crystal  case  method  remark  G(products) − G(reactants) at 25 °C with each gas at 1 bar [eV]  G(products) − G(reactants) at 400 °C with each gas at 1 bar [eV]  G(products) − G(reactants) at 900 °C with each gas at 1 bar [eV]
TiO2 in non-crystalline form  reaction Ti-O + H2S → Ti-SH + H-O of one molecule with one Ti-O bond, at a typical 1.94 Å bond making Ti–O–Ti angles of 113° and 134°, target Ti bonded to 6 O, leaving O to 3 Ti  r2SCAN+rVV10  this method missed its lab check on reaction energies; a learned potential made the glass; other bonds change too; the search is unsure in glasses with a metal; the molecule splits at another bond first  2.31  2.99  3.86
amorphous Zr2Al2O7  reaction Al-O + HCl → Al-Cl + H-O of one molecule with one Al-O bond, at one 2.08 Å bond picked as typical, with the attacked Al bonded to 5 O, and the leaving O to 2 Al and 2 Zr at angles of 91°, 94° and 109° to the bond  r2SCAN+rVV10  this method missed its lab check on reaction energies; a learned potential made the glass; other bonds change too; the search is unsure in glasses with a metal; the molecule falls apart with no barrier  2.46  3.08  3.90
Hf2Si2O5N2 in non-crystalline form  reaction Hf-O + H2 → Hf-H + H-O of one molecule with one Hf-O bond, attack on the Hf of an HfO6 unit at one 2.21 Å bond chosen for a low saddle point, leaving O shared by 3 Hf at 99° and 137° to that bond  r2SCAN+rVV10  this method missed its lab check on reaction energies; a learned potential made the glass; other bonds change too; the search is unsure in glasses with a metal; the attacked bond doesn't fully break  0.71  1.21  1.87
Ga2O3 in non-crystalline form  reaction Ga-O + HCl → Ga-Cl + H-O of one molecule with one Ga-O bond, for cleavage of one 1.79 Å bond chosen for its low transition- and final-state energies, with attack on Ga bound to 4 O and the leaving O bridging 2 Ga at 103°  r2SCAN+rVV10  this method missed its lab check on reaction energies; a learned potential made the glass; other bonds change too; the search is unsure in glasses with a metal; the molecule falls apart with no barrier; the attacked bond doesn't fully break  -1.10  -0.53  0.20